DFT results

Formula & Space group & System & Theory & Undoped Seebeck coefficient at room temperature [μV K⁻¹] \\
\hline
BiSb₃Te₆ & R3m & temperature: 300, bands: hse06 & Boltzmann transport at a constant relaxation time (r²SCAN's bands fitted to HSE06's, with spin-orbit coupling) & 135 \\